Relaxed structures from a DFT study of a Ge dangling bond (backed by two Ge and one Si) near the interface of SiO2 on relaxed Si0.25Ge0.75(001)

They can include metastable forms and reference structures, such as a clean host or a free molecule. Learned potentials proposed many of the starting structures, and made any amorphous part.

A reaction's end (Ge70H6O73Si66), relaxed in r2SCAN:
215
Lattice="11.2212 0 0 0 11.2212 0 0.0683 0.5976 30.4881" pbc="T T T"
O 10.629 5.557 0.115
H 2.443 8.736 0.21
O 11.126 0.318 0.383
Ge 6.669 1.228 0.52
O 5.413 9.339 0.49
O 3.588 11.138 0.457
Ge 1.62 7.511 0.564
Si 4.79 4.878 0.696
Si 0.969 1.486 0.821
Si 6.692 6.387 0.752
Si 9.673 4.504 0.903
Si 10.051 10.391 0.856
Si 2.753 0.377 1.831
Si 5.913 8.392 1.761
Ge 5.624 2.975 1.926
Ge 2.895 5.865 1.865
Ge 8.326 0.229 2.048
Ge 0.006 8.648 2.023
Ge 11.071 3.046 2.125
Ge 8.33 5.75 2.326
Ge 4.157 1.619 3.337
Ge 1.463 4.443 3.338
Ge 4.295 7.287 3.295
Ge 1.546 10.032 3.322
Ge 7.05 9.856 3.354
Ge 9.709 1.623 3.533
Ge 9.817 7.279 3.481
Ge 7 4.206 3.582
Ge 5.57 0.108 4.705
Ge 0.028 0.156 4.762
Si 2.818 3.027 4.764
Ge 0.021 5.797 4.796
Ge 5.565 5.763 4.793
Si 2.897 8.64 4.75
Si 8.45 8.63 4.868
Si 8.423 2.962 4.994
Ge 1.425 1.618 6.144
Ge 1.466 7.237 6.135
Ge 6.99 1.505 6.199
Si 4.172 4.379 6.178
Si 9.847 4.396 6.215
Ge 7.036 7.184 6.17
Si 4.212 9.989 6.165
Si 9.849 9.997 6.189
Ge 2.833 0.175 7.553
Ge 5.582 2.976 7.561
Ge 11.236 2.998 7.581
Ge 2.814 5.785 7.57
Ge 8.448 5.782 7.59
Ge 0.023 8.608 7.572
Ge 5.609 8.61 7.557
Ge 8.453 11.36 7.593
Ge 4.197 1.591 9.017
Ge 9.832 1.587 9.005
Ge 7.043 4.345 8.993
Ge 1.43 4.373 9.011
Ge 4.21 7.206 8.99
Ge 9.825 7.209 9.014
Ge 1.446 9.987 9.009
Ge 7.042 9.964 9.007
Si 2.836 3.006 10.404
Si 8.461 2.98 10.391
Ge 5.602 5.762 10.384
Ge 11.207 5.75 10.41
Si 2.846 8.596 10.401
Si 8.425 8.599 10.399
Ge 5.629 11.388 10.41
Ge 11.237 11.385 10.423
Si 9.799 9.97 11.746
Ge 1.458 1.619 11.802
Ge 7.076 1.607 11.795
Si 9.814 4.337 11.784
Si 4.205 4.375 11.773
Ge 1.443 7.165 11.764
Ge 7.023 7.188 11.773
Si 4.232 9.97 11.763
Ge 8.416 5.732 13.147
Ge 11.173 8.551 13.091
Ge 11.237 3.015 13.221
Ge 5.648 3.06 13.164
Ge 2.818 5.722 13.207
Ge 5.582 8.578 13.192
Ge 2.9 11.393 13.156
Ge 8.477 11.373 13.188
Ge 1.385 9.963 14.421
Ge 4.338 1.609 14.583
Ge 9.839 1.605 14.636
Ge 9.832 7.093 14.553
Ge 4.135 7.19 14.636
Ge 7.083 9.922 14.581
Ge 1.445 4.345 14.731
Ge 6.992 4.465 14.683
Si 8.51 8.531 15.932
Si 2.66 8.598 15.916
Si 2.882 2.873 16.049
Si 8.424 3.025 15.983
Ge 0.079 11.351 15.957
Ge 5.758 11.367 16.001
Ge 11.238 5.821 16.134
Ge 5.561 5.923 16.142
Ge 3.768 10.37 17.03
Si 2.038 0.859 17.128
Si 10.31 9.515 17.114
Si 7.223 1.551 17.338
Si 0.834 7.837 17.254
Si 4.269 4.296 17.384
Si 7.059 7.392 17.421
Ge 9.896 4.213 17.484
H 10.914 3.169 17.968
O 8.436 0.914 18.285
O 7.73 6.285 18.4
O 6.49 8.568 18.437
Si 5.556 2.663 18.539
O 3.296 5.074 18.502
H 3.965 10.013 18.5
O 9.898 9.944 18.657
O 1.862 0.796 18.79
O 1.032 7.703 18.904
O 4.368 1.606 18.97
Si 8.879 5.508 19.226
Si 9.018 11.093 19.38
O 0.885 5.211 19.645
Si 2.935 1.58 19.72
Si 2.376 4.617 19.756
O 9.945 6.615 19.772
O 2.278 3.034 19.857
O 6.244 3.15 19.925
Si 6.66 9.171 19.933
Si 0.328 6.701 19.963
O 7.708 10.393 20.038
O 9.976 0.619 20.477
O 8.16 4.827 20.521
O 5.217 9.693 20.488
Si 6.712 4.262 20.98
O 5.578 5.417 20.991
O 7.163 8.004 20.96
O 3.208 0.986 21.183
O 2.974 5.121 21.16
O 3.972 7.503 21.252
O 0.679 7.148 21.471
Si 4.229 5.966 21.676
Si 4.432 8.979 21.723
Si 10.575 11.469 21.948
O 3.14 9.813 22.198
O 10.079 9.951 22.172
O 0.967 11.456 22.185
O 6.826 3.514 22.395
Si 2.575 11.331 22.372
Si 6.962 7.969 22.568
O 5.56 8.75 22.897
O 9.927 1.242 23.042
O 6.942 6.442 23.091
Si 0.522 6.879 23.051
O 4.256 5.8 23.285
O 8.172 8.649 23.346
O 11.035 5.46 23.361
Si 9.688 9.125 23.49
O 10.781 7.98 23.715
O 3.124 0.621 23.807
O 1.95 6.94 23.786
Si 6.571 3.069 23.919
O 5.205 2.233 24.095
O 7.742 2.047 24.347
Si 9.351 1.956 24.371
O 9.928 3.44 24.432
Si 3.248 6.278 24.46
Si 7.21 5.929 24.609
Si 10.179 4.996 24.653
O 6.567 4.447 24.799
O 8.802 5.826 24.815
O 9.674 10.038 24.787
Si 4.092 1.36 24.878
O 2.903 5.004 25.376
O 3.964 7.419 25.353
O 6.581 7.057 25.607
O 9.787 1.189 25.727
O 3.168 2.4 25.692
O 11.021 5.225 26.008
Si 10.216 10.882 26.011
O 4.772 11.555 25.955
O 0.611 10.771 26.125
Si 5.227 7.592 26.338
Si 3.26 3.831 26.418
O 5.204 9.121 26.895
O 4.718 4.038 27.088
Si 4.506 10.57 27.23
O 9.568 10.276 27.365
O 2.898 10.452 27.389
Si 1.412 11.045 27.513
O 2.225 3.853 27.633
Si 10.78 5.152 27.6
O 5.061 6.592 27.612
O 1.308 1.403 27.8
O 9.275 5.654 27.957
O 10.973 3.623 28.145
Si 5.317 5.072 28.166
O 6.887 4.73 28.285
O 0.629 6.166 28.288
Si 1.186 2.892 28.392
Si 10.285 9.771 28.724
O 0.621 10.259 28.689
O 5.049 11.136 28.671
H 4.51 7.506 28.894
O 10.33 8.175 28.919
Si 8.109 5.453 29.058
Si 0.206 7.129 29.534
O 4.607 4.988 29.613
O 7.5 6.826 29.726
O 4.162 7.856 29.729
H 7.432 2.361 29.762
H 4.62 8.688 29.905
O 1.558 2.84 29.956
O 9.47 10.422 29.95
O 8.705 4.503 30.246
Si 5.119 11.383 30.306

A reaction's end (Ge70H6O73Si66), relaxed in r2SCAN:
215
Lattice="11.2212 0 0 0 11.2212 0 0.0683 0.5976 30.4881" pbc="T T T"
O 10.491 5.561 0.082
O 11.169 0.323 0.337
Ge 1.642 7.297 0.431
Ge 6.707 1.198 0.493
O 5.514 9.366 0.476
O 3.623 11.178 0.452
Si 4.801 4.817 0.712
Si 6.682 6.379 0.709
Si 0.984 1.507 0.807
Si 10.111 10.38 0.816
Si 9.598 4.477 0.904
H 3.325 9.015 1.253
Si 5.947 8.378 1.712
Si 2.784 0.424 1.821
Ge 5.699 2.947 1.928
Ge 2.934 5.798 1.893
Ge 0.143 8.659 1.937
Ge 8.366 0.193 2.022
H 3.321 9.016 2.001
Ge 11.053 3.043 2.112
Ge 8.302 5.763 2.333
Ge 4.202 1.621 3.336
Ge 1.466 4.404 3.344
Ge 4.355 7.245 3.302
Ge 7.083 9.824 3.331
Ge 1.577 10.072 3.327
Ge 9.888 7.283 3.404
Ge 9.719 1.597 3.523
Ge 7.023 4.196 3.604
Si 2.93 8.628 4.737
Ge 5.605 11.304 4.69
Ge 0.028 0.142 4.768
Si 2.841 3.004 4.767
Ge 5.581 5.725 4.821
Ge 0.04 5.792 4.777
Si 8.502 8.609 4.83
Si 8.449 2.941 4.995
Ge 1.445 1.594 6.143
Ge 1.487 7.229 6.121
Ge 7.079 7.165 6.149
Ge 7.007 1.487 6.195
Si 4.181 4.354 6.196
Si 9.873 4.384 6.206
Si 4.242 9.972 6.157
Si 9.861 9.978 6.189
Ge 5.646 8.592 7.542
Ge 2.857 0.155 7.55
Ge 0.04 2.987 7.576
Ge 5.597 2.95 7.566
Ge 2.825 5.775 7.57
Ge 8.472 5.764 7.586
Ge 0.042 8.593 7.566
Ge 8.466 11.343 7.593
Ge 4.212 1.572 9.022
Ge 9.85 1.575 8.996
Ge 7.06 4.33 8.989
Ge 1.445 4.363 9.014
Ge 4.233 7.196 8.979
Ge 9.843 7.195 9.012
Ge 1.464 9.971 9.006
Ge 7.057 9.95 9.008
Si 2.85 2.994 10.404
Si 8.476 2.966 10.387
Ge 5.617 5.749 10.379
Ge 11.221 5.738 10.413
Si 2.865 8.583 10.396
Si 8.442 8.585 10.398
Ge 0.031 11.373 10.417
Ge 5.641 11.37 10.415
Si 9.813 9.959 11.745
Ge 1.468 1.609 11.801
Ge 7.089 1.596 11.794
Si 9.824 4.324 11.784
Si 4.219 4.365 11.772
Ge 1.458 7.154 11.763
Ge 7.036 7.177 11.771
Si 4.242 9.957 11.766
Ge 8.425 5.719 13.147
Ge 11.186 8.54 13.092
Ge 11.245 3.003 13.222
Ge 5.661 3.051 13.165
Ge 2.83 5.712 13.209
Ge 5.592 8.565 13.192
Ge 2.908 11.384 13.156
Ge 8.489 11.362 13.189
Ge 1.393 9.956 14.423
Ge 4.342 1.604 14.581
Ge 9.845 1.598 14.641
Ge 9.838 7.082 14.554
Ge 4.144 7.182 14.639
Ge 7.088 9.915 14.581
Ge 1.451 4.337 14.732
Ge 7.001 4.459 14.686
Si 8.51 8.519 15.931
Si 2.667 8.592 15.918
Si 8.43 3.019 15.989
Ge 0.085 11.342 15.96
Ge 5.758 11.361 15.997
Si 2.887 2.868 16.052
Ge 11.243 5.812 16.139
Ge 5.567 5.916 16.148
Ge 3.773 10.365 17.033
Si 2.043 0.855 17.13
Si 10.312 9.501 17.106
Si 7.216 1.546 17.335
Si 0.84 7.83 17.256
Si 4.269 4.294 17.391
Si 7.061 7.384 17.433
Ge 9.903 4.206 17.496
H 10.922 3.162 17.978
O 8.428 0.891 18.268
O 7.738 6.273 18.403
Si 5.556 2.664 18.547
O 3.304 5.08 18.512
O 6.491 8.549 18.461
H 3.975 10.01 18.503
O 9.884 9.917 18.647
O 1.866 0.8 18.792
O 1.032 7.711 18.907
O 4.372 1.61 18.991
Si 8.886 5.506 19.238
Si 9.01 11.074 19.365
Si 2.931 1.588 19.727
O 0.896 5.228 19.666
Si 2.385 4.626 19.77
O 9.949 6.619 19.778
O 2.275 3.043 19.853
O 6.248 3.172 19.923
Si 0.33 6.716 19.975
Si 6.654 9.163 19.955
O 7.705 10.385 20.04
O 9.981 0.607 20.443
O 8.165 4.837 20.538
O 5.21 9.694 20.498
Si 6.716 4.269 20.994
O 5.584 5.425 21.033
O 7.151 8.011 21.003
O 3.184 0.999 21.194
O 2.987 5.117 21.176
O 3.969 7.508 21.264
O 0.673 7.178 21.481
Si 4.229 5.976 21.706
Si 4.418 8.989 21.733
Si 10.555 11.453 21.921
O 10.044 9.938 22.142
O 3.122 9.823 22.198
O 0.941 11.444 22.187
O 6.837 3.505 22.401
Si 2.551 11.337 22.377
Si 6.935 7.989 22.612
O 5.533 8.778 22.92
O 9.88 1.226 22.995
Si 0.513 6.92 23.064
O 6.894 6.471 23.153
O 4.235 5.835 23.318
O 11.032 5.499 23.373
O 8.145 8.673 23.389
Si 9.665 9.149 23.488
O 10.761 8.011 23.728
O 3.09 0.634 23.815
O 1.942 7.009 23.798
Si 6.558 3.054 23.919
O 5.168 2.253 24.072
O 7.693 1.985 24.346
Si 9.306 1.958 24.311
O 9.793 3.474 24.258
Si 3.214 6.304 24.486
Si 10.121 4.991 24.608
Si 7.176 5.928 24.66
O 6.582 4.421 24.812
O 8.78 5.867 24.826
O 9.68 10.105 24.755
Si 4.067 1.381 24.873
O 2.786 5.002 25.327
O 3.929 7.381 25.451
O 9.828 1.259 25.679
O 3.156 2.422 25.699
O 6.528 6.997 25.704
O 4.755 11.583 25.947
O 10.949 5.062 25.986
Si 10.238 10.946 25.973
O 0.634 10.815 26.084
Si 3.19 3.87 26.395
Si 5.192 7.588 26.445
O 5.226 9.157 26.871
O 4.624 4.177 27.067
Si 4.526 10.587 27.22
O 9.601 10.337 27.333
O 2.912 10.428 27.384
Si 1.43 11.037 27.479
O 2.142 3.856 27.599
Si 10.686 5.022 27.57
O 1.332 1.373 27.839
O 5.012 6.696 27.782
O 9.184 5.529 27.921
O 10.908 3.515 28.16
Si 5.212 5.146 28.215
O 0.52 6.06 28.239
O 6.767 4.719 28.347
Si 1.164 2.87 28.396
O 0.658 10.186 28.631
Si 10.3 9.753 28.669
O 5.053 11.179 28.651
O 10.304 8.151 28.819
Si 8.044 5.395 29.059
H 2.569 9.236 29.248
Si 0.103 7.042 29.459
H 7.483 2.337 29.747
O 4.49 4.959 29.651
O 7.533 6.81 29.715
O 9.522 10.4 29.919
O 1.568 2.877 29.951
O 2.978 8.809 30.009
O 8.64 4.45 30.255
Si 5.14 11.37 30.289

A reaction's end (Ge70H6O73Si66), relaxed in r2SCAN:
215
Lattice="11.2212 0 0 0 11.2212 0 0.0683 0.5976 30.4881" pbc="T T T"
O 10.544 5.525 0.1
O 11.104 0.336 0.364
O 5.321 9.321 0.439
Ge 6.912 1.164 0.476
Ge 1.706 7.206 0.509
O 4.035 0.289 0.676
Si 4.836 4.766 0.743
Si 6.676 6.387 0.734
Si 1 1.464 0.79
Si 10.119 10.331 0.827
Si 9.612 4.473 0.913
Si 5.857 8.386 1.695
Si 2.848 0.457 1.819
Ge 5.766 2.882 1.915
Ge 0.206 8.62 1.933
Ge 2.942 5.686 1.952
Ge 8.42 0.125 2.094
Ge 11.069 3.012 2.099
Ge 8.32 5.773 2.335
Ge 4.302 7.25 3.286
Ge 7.031 9.807 3.332
Ge 1.657 10.049 3.289
Ge 4.207 1.654 3.379
Ge 1.451 4.35 3.393
Ge 9.909 7.283 3.403
Ge 9.763 1.577 3.543
Ge 7.041 4.189 3.591
Ge 5.598 0.096 4.707
Si 2.936 8.623 4.748
Ge 0.092 0.12 4.754
Si 2.863 3.015 4.821
Ge 5.591 5.741 4.796
Ge 0.041 5.784 4.79
Si 8.5 8.608 4.814
Si 8.466 2.933 4.99
Ge 1.492 7.224 6.129
Ge 7.094 7.158 6.143
Ge 7.022 1.487 6.199
Ge 1.476 1.573 6.162
Si 4.198 4.386 6.209
Si 9.881 4.372 6.215
Si 4.255 9.964 6.168
Si 9.879 9.978 6.167
Ge 5.663 8.585 7.544
Ge 0.055 2.974 7.578
Ge 5.61 2.959 7.565
Ge 2.837 5.788 7.587
Ge 8.477 5.754 7.589
Ge 0.041 8.59 7.564
Ge 8.489 11.343 7.585
Ge 2.873 11.359 7.571
Ge 4.225 1.574 9.024
Ge 9.86 1.573 9.003
Ge 7.066 4.329 8.999
Ge 1.455 4.359 9.014
Ge 4.245 7.204 8.992
Ge 9.847 7.191 9.012
Ge 7.075 9.95 9.003
Ge 1.465 9.963 9.014
Si 2.859 2.991 10.408
Si 8.484 2.964 10.393
Ge 5.623 5.749 10.388
Ge 11.227 5.734 10.412
Si 2.871 8.583 10.406
Si 8.449 8.583 10.401
Ge 0.037 11.37 10.425
Ge 5.657 11.371 10.412
Ge 1.474 1.608 11.806
Ge 7.097 1.594 11.798
Si 9.83 4.325 11.789
Si 4.223 4.363 11.778
Ge 1.463 7.15 11.765
Ge 7.041 7.178 11.777
Si 4.25 9.963 11.767
Si 9.818 9.957 11.75
Ge 11.191 8.537 13.095
Ge 5.665 3.048 13.168
Ge 11.249 3.003 13.227
Ge 2.831 5.709 13.213
Ge 8.43 5.72 13.153
Ge 5.596 8.567 13.195
Ge 2.915 11.385 13.161
Ge 8.494 11.361 13.194
Ge 1.396 9.955 14.425
Ge 4.344 1.607 14.587
Ge 9.847 1.599 14.646
Ge 9.842 7.084 14.56
Ge 4.142 7.184 14.639
Ge 7.091 9.917 14.584
Ge 1.451 4.338 14.739
Ge 7.003 4.457 14.69
Si 8.512 8.523 15.934
Si 2.666 8.591 15.924
Si 8.429 3.017 15.996
Ge 0.086 11.342 15.962
Ge 5.758 11.361 16.001
Si 2.886 2.868 16.057
Ge 11.243 5.814 16.148
Ge 5.562 5.914 16.145
Ge 3.772 10.366 17.035
Si 2.043 0.853 17.135
Si 10.311 9.507 17.116
Si 7.208 1.548 17.342
Si 0.838 7.834 17.265
Si 4.261 4.3 17.395
Si 7.053 7.387 17.422
Ge 9.897 4.21 17.503
H 10.913 3.166 17.992
O 8.409 0.891 18.287
O 7.728 6.281 18.398
O 6.474 8.555 18.442
O 3.29 5.084 18.513
H 3.972 10.013 18.505
Si 5.549 2.671 18.551
O 9.888 9.932 18.657
O 1.866 0.793 18.797
O 1.03 7.716 18.917
O 4.366 1.618 19.001
Si 8.875 5.517 19.238
Si 8.998 11.074 19.379
Si 2.923 1.592 19.732
O 0.879 5.231 19.665
O 2.255 3.044 19.845
Si 2.366 4.627 19.767
O 9.938 6.632 19.773
O 6.248 3.179 19.923
Si 6.634 9.153 19.941
Si 0.318 6.72 19.979
O 7.699 10.362 20.047
O 9.955 0.619 20.464
O 8.149 4.859 20.541
O 5.192 9.692 20.485
Si 6.702 4.282 20.993
O 5.558 5.426 21.03
O 7.106 7.979 20.975
O 3.175 1.013 21.204
O 2.964 5.112 21.178
O 3.939 7.509 21.254
O 0.651 7.173 21.49
Si 4.202 5.978 21.703
Si 4.396 8.988 21.72
Si 10.543 11.465 21.937
O 10.046 9.944 22.145
O 3.106 9.828 22.187
O 0.932 11.46 22.189
O 6.831 3.525 22.401
Si 2.54 11.343 22.381
Si 6.904 7.965 22.586
O 5.513 8.769 22.904
O 9.878 1.229 23.027
Si 0.484 6.913 23.072
O 6.858 6.457 23.153
O 4.21 5.845 23.315
O 8.134 8.638 23.331
O 10.984 5.498 23.372
Si 9.637 9.138 23.47
O 10.744 8.017 23.739
O 3.082 0.623 23.824
O 1.909 6.99 23.811
Si 6.537 3.063 23.913
O 5.153 2.25 24.042
O 7.676 2.004 24.343
Si 9.287 1.953 24.343
O 9.809 3.458 24.335
Si 3.194 6.303 24.492
Si 10.098 4.996 24.629
Si 7.138 5.927 24.664
O 9.575 10.089 24.739
O 6.536 4.423 24.818
O 8.741 5.85 24.834
Si 4.071 1.378 24.867
O 2.79 4.997 25.335
O 3.901 7.39 25.453
O 9.754 1.22 25.714
O 3.168 2.417 25.703
O 6.495 7.003 25.707
O 4.784 11.595 25.94
O 10.939 5.128 25.994
O 0.556 10.764 26.028
Si 10.156 10.898 25.966
Si 3.187 3.863 26.404
Si 5.16 7.6 26.45
O 5.188 9.167 26.892
O 4.611 4.18 27.094
Si 4.5 10.613 27.216
O 9.516 10.249 27.313
O 2.879 10.478 27.3
Si 1.381 11.03 27.398
O 2.12 3.829 27.588
Si 10.685 5.065 27.58
O 1.21 1.363 27.755
O 4.98 6.708 27.791
O 9.188 5.583 27.937
O 10.882 3.549 28.153
Si 5.205 5.159 28.229
O 0.545 6.078 28.249
O 6.768 4.755 28.348
Si 1.118 2.849 28.363
O 0.58 10.158 28.527
Si 10.234 9.708 28.654
O 5.01 11.205 28.66
O 10.309 8.123 28.9
Si 8.041 5.435 29.067
Si 0.156 7.032 29.499
O 4.495 4.973 29.671
O 7.514 6.841 29.729
H 7.764 2.314 29.785
O 1.548 2.809 29.909
O 9.507 10.394 29.916
H 1.435 10.514 29.892
O 8.636 4.487 30.258
H 2.855 10.171 30.327
O 2.223 10.9 30.306
Si 5.282 11.424 30.284
H 2.956 8.547 30.351

A reaction's end (Ge70H6O73Si66), relaxed in r2SCAN:
215
Lattice="11.2212 0 0 0 11.2212 0 0.0683 0.5976 30.4881" pbc="T T T"
O 10.479 5.62 0.132
O 11.151 0.291 0.369
O 3.622 11.167 0.436
Ge 6.699 1.203 0.498
Ge 1.608 7.323 0.528
O 5.51 9.374 0.479
Si 4.78 4.825 0.724
Si 6.662 6.384 0.733
Si 0.974 1.478 0.809
Si 10.085 10.355 0.841
Si 9.602 4.497 0.918
Si 5.898 8.387 1.721
Si 2.782 0.38 1.81
Ge 5.671 2.942 1.929
Ge 2.909 5.788 1.916
Ge 8.342 0.184 2.032
Ge 0.076 8.626 1.99
Ge 11.052 3.037 2.102
Ge 8.281 5.751 2.349
Ge 4.179 1.603 3.332
Ge 4.296 7.282 3.285
Ge 7.056 9.818 3.341
Ge 1.586 10.024 3.302
Ge 1.446 4.391 3.358
Ge 9.842 7.264 3.45
Ge 9.71 1.594 3.515
Ge 6.991 4.191 3.609
Ge 0.04 0.133 4.742
Si 2.909 8.627 4.749
Ge 5.589 11.304 4.696
Si 2.829 2.995 4.769
Ge 0.021 5.779 4.793
Ge 5.553 5.753 4.802
Si 8.472 8.612 4.852
Si 8.433 2.936 4.99
Ge 1.435 1.586 6.141
Ge 1.471 7.222 6.129
Ge 6.996 1.484 6.197
Si 4.169 4.363 6.184
Si 9.853 4.373 6.213
Ge 7.053 7.166 6.159
Si 4.227 9.972 6.163
Si 9.861 9.981 6.179
Ge 2.844 0.152 7.555
Ge 0.026 2.976 7.576
Ge 5.588 2.959 7.559
Ge 2.814 5.77 7.572
Ge 8.453 5.76 7.587
Ge 0.029 8.593 7.568
Ge 5.626 8.592 7.552
Ge 8.463 11.342 7.588
Ge 4.203 1.576 9.017
Ge 9.839 1.57 9.002
Ge 7.047 4.328 8.993
Ge 1.433 4.356 9.012
Ge 4.219 7.192 8.985
Ge 9.829 7.193 9.01
Ge 7.051 9.949 9.006
Ge 1.453 9.968 9.01
Si 2.841 2.992 10.405
Si 8.467 2.964 10.39
Ge 5.607 5.748 10.383
Ge 11.21 5.735 10.41
Si 2.854 8.58 10.4
Si 8.432 8.584 10.399
Ge 5.636 11.373 10.409
Ge 11.243 11.37 10.422
Si 9.805 9.956 11.748
Ge 1.461 1.606 11.803
Ge 7.081 1.594 11.796
Si 9.817 4.323 11.785
Si 4.21 4.362 11.774
Ge 1.448 7.151 11.764
Ge 7.028 7.176 11.773
Si 4.237 9.957 11.762
Ge 8.42 5.718 13.149
Ge 11.179 8.538 13.094
Ge 5.654 3.049 13.166
Ge 11.241 3.002 13.223
Ge 2.824 5.71 13.21
Ge 5.587 8.567 13.193
Ge 2.905 11.381 13.156
Ge 8.482 11.361 13.19
Ge 1.389 9.953 14.423
Ge 4.339 1.6 14.583
Ge 9.841 1.596 14.641
Ge 9.833 7.08 14.556
Ge 4.139 7.181 14.638
Ge 7.084 9.914 14.583
Ge 1.448 4.335 14.735
Ge 6.997 4.456 14.687
Si 8.508 8.52 15.932
Si 2.664 8.59 15.919
Si 8.427 3.017 15.991
Ge 0.082 11.341 15.96
Ge 5.756 11.361 16.002
Si 2.886 2.865 16.053
Ge 11.241 5.812 16.139
Ge 5.564 5.915 16.146
Ge 3.77 10.363 17.036
Si 2.041 0.853 17.133
Si 10.31 9.502 17.109
Si 7.216 1.546 17.341
Si 0.838 7.83 17.258
Si 4.269 4.293 17.39
Si 7.059 7.385 17.431
Ge 9.902 4.206 17.494
H 10.92 3.161 17.977
O 8.427 0.892 18.278
O 7.737 6.274 18.4
O 3.294 5.082 18.5
O 6.49 8.55 18.459
H 3.971 10.006 18.505
Si 5.557 2.664 18.554
O 9.887 9.92 18.651
O 1.864 0.798 18.795
O 1.032 7.709 18.909
O 4.37 1.607 18.987
Si 8.887 5.507 19.234
Si 9.012 11.074 19.373
Si 2.932 1.588 19.726
O 0.89 5.225 19.662
O 2.277 3.044 19.849
Si 2.38 4.627 19.76
O 9.947 6.621 19.777
O 6.247 3.158 19.936
Si 0.329 6.714 19.976
Si 6.654 9.159 19.954
O 7.708 10.379 20.046
O 9.983 0.607 20.452
O 8.167 4.833 20.531
O 5.211 9.692 20.497
Si 6.721 4.265 20.995
O 5.587 5.419 21.023
O 7.147 8.003 20.998
O 3.19 1.002 21.194
O 2.986 5.126 21.161
O 3.98 7.508 21.286
O 0.674 7.173 21.482
Si 4.234 5.967 21.702
Si 4.426 8.993 21.742
Si 10.564 11.46 21.93
O 3.132 9.829 22.206
O 10.058 9.946 22.157
O 0.952 11.452 22.192
O 6.856 3.52 22.409
Si 2.562 11.344 22.382
Si 6.941 7.985 22.608
O 5.551 8.791 22.923
O 9.894 1.237 23.003
Si 0.533 6.922 23.069
O 6.882 6.47 23.157
O 4.236 5.79 23.31
O 11.061 5.501 23.393
O 8.167 8.65 23.375
Si 9.677 9.143 23.494
O 10.786 8.018 23.736
O 3.105 0.646 23.816
O 1.969 7.015 23.789
Si 6.575 3.067 23.928
O 5.186 2.264 24.07
Si 9.329 1.964 24.327
O 9.838 3.473 24.298
O 7.716 2.006 24.358
Si 3.234 6.296 24.478
Si 10.144 5.001 24.626
Si 7.19 5.936 24.662
O 6.593 4.431 24.826
O 8.795 5.87 24.808
O 9.659 10.089 24.771
Si 4.086 1.394 24.872
O 2.786 5.021 25.348
O 3.982 7.376 25.41
O 9.847 1.244 25.685
O 3.172 2.433 25.698
O 6.566 7.011 25.715
O 4.788 11.598 25.939
O 10.95 5.105 26.016
Si 10.242 10.928 25.979
O 0.636 10.766 26.081
Si 3.186 3.876 26.407
Si 5.215 7.597 26.434
O 5.225 9.166 26.861
O 4.615 4.184 27.088
Si 4.543 10.604 27.212
H 2.111 7.579 27.438
O 9.612 10.342 27.351
O 2.931 10.49 27.378
Si 1.432 11.038 27.468
O 2.126 3.849 27.601
Si 10.667 5.024 27.596
O 1.289 1.379 27.786
O 5.027 6.708 27.773
H 2.482 8.089 27.829
O 9.166 5.546 27.93
O 10.879 3.505 28.153
Si 5.205 5.161 28.226
O 0.511 6.011 28.315
Si 1.137 2.86 28.382
O 6.755 4.723 28.38
O 5.078 11.181 28.647
Si 10.322 9.756 28.681
O 0.674 10.218 28.655
O 10.349 8.152 28.801
Si 8.034 5.412 29.077
Si 0.125 7.056 29.491
O 4.465 4.995 29.656
O 7.515 6.822 29.737
H 7.488 2.349 29.764
H 2.491 9.668 29.792
O 1.545 2.829 29.936
O 9.523 10.369 29.935
O 8.653 4.47 30.262
Si 5.144 11.372 30.283
O 2.929 9.029 30.366
